DFT results

## AgRuO₃ (101̄4) (R3̄), outermost layer O, subsurface O and RuO
DFT (r2SCAN) results
outer atoms move out from slab middle (O): -0.10 Å

## HgZnS₂ (010) (Cm), outermost layer HgZnS₂, subsurface HgZnS₂
DFT (r2SCAN) results
outer atoms move out from slab middle (Zn): -0.54 Å

## MgHg₂ (101) (I4/mmm), outermost layer Hg, subsurface Mg
DFT (r2SCAN) results
outer atoms move out from slab middle (Hg): 0.06 Å

## full-Heusler Ni₂ZrSn (111), outermost layer a half layer of Sn, subsurface Ni
DFT (r2SCAN) results
outer atoms move out from slab middle (Sn): -0.14 Å

## A15 Zr₃Sn (100), outermost layer a half layer of Zr, subsurface Zr₂Sn
DFT (r2SCAN) results
outer atoms move out from slab middle (Zr): -0.12 Å

## Ta3Pd2 (I4/mmm), (103) surface, ending in half a plane of Ta over Ta and Pd
DFT (r2SCAN) results
outer atoms move out from slab middle (Ta): -0.25 Å

## LiBrO4·H2O (C2/c), (101) surface, ending in half a plane of O over half a plane of O and H
DFT (r2SCAN) results
outer atoms move out from slab middle (O): 0.08 Å

## BaHfV₂O₈ (0001) (P3̄m1), outermost layer a half layer of Ba, subsurface O
DFT (r2SCAN) results
outer atoms move out from slab middle (Ba): -0.29 Å

## antiperovskite Fe₃RhN (110), outermost layer a half layer of Fe, subsurface FeRhN
DFT (r2SCAN) results
outer atoms move out from slab middle (Fe): -0.20 Å

## epsilon1-tricopper germanide (001), outermost layer CuGe, subsurface 2 Cu
DFT (r2SCAN) results
outer atoms move out from slab middle (Ge): -0.03 Å
outer atoms move out from slab middle (Cu): -0.17 Å

## Ag₂ZrTe₃ (401̄) (C2/m), outermost layer Te, subsurface a half layer of Ag and Te
r2SCAN+rVV10 results
outer atoms move out from slab middle (Te): 0.07 Å

## Mg₂OS (101) (Pmmn), outermost layer S, subsurface MgO
DFT (r2SCAN) results
outer atoms move out from slab middle (S): 0.06 Å

## Pb₂O₃ (dilead trioxide) (P2₁/c), (101̄) surface, outermost layer O, subsurface O and O
DFT (r2SCAN) results
outer atoms move out from slab middle (O): -0.35 Å

## Zr₅Sn₃N (101̄1) (P6₃/mcm), outermost layer a half layer of ZrSn, subsurface ZrSn and Zr
DFT (r2SCAN) results
outer atoms move out from slab middle (Sn): 0.12 Å
outer atoms move out from slab middle (Zr): -0.47 Å

## BaSrSnSe₄ (110) (Ama2), outermost layer Se, subsurface Se and Se
r2SCAN+rVV10 results
outer atoms move out from slab middle (Se): -0.18 Å

## Zr2N2S (P63/mmc), (10-12) surface, ending in Zr over N
DFT (r2SCAN) results
outer atoms move out from slab middle (Zr): -0.23 Å

## AlAsO4 (I-4), (100) surface, ending in O over O and AlAs
DFT (r2SCAN) results
outer atoms move out from slab middle (O): -0.13 Å

## Zr4GaN2 (Cmcm), (100) surface, ending in Zr4GaN2 over Zr4GaN2
DFT (r2SCAN) results
outer atoms move out from slab middle (Ga): 0.15 Å
outer atoms move out from slab middle (N): -0.22 Å

## Sm₂OS₂ (100) (P2₁/c), outermost layer S, subsurface Sm
DFT (r2SCAN) results
outer atoms move out from slab middle (S): -0.05 Å

## RhSn₂ (101) (I4/mcm), outermost layer Sn, subsurface Rh
DFT (r2SCAN) results
outer atoms move out from slab middle (Sn): -0.05 Å

## cubic rubidium hexafluorotitanate(IV), (111) surface, outermost layer Rb, subsurface 3 F
DFT (r2SCAN) results
outer atoms move out from slab middle (Rb): -0.15 Å

## BiMnO(AsO₄) (P1̄), (100) surface, outermost layer BiO, subsurface O
r2SCAN+U results
outer atoms move out from slab middle (Bi): -0.15 Å
outer atoms move out from slab middle (O): -0.03 Å

## AgB4O6F (C2), (001) surface, ending in F over B
DFT (r2SCAN) results
outer atoms move out from slab middle (F): -0.06 Å

## YPdPt₂ (100) (P4/mmm), outermost layer a half layer of PdPt, subsurface YPt
DFT (r2SCAN) results
outer atoms move out from slab middle (Pd): -0.19 Å
outer atoms move out from slab middle (Pt): -0.28 Å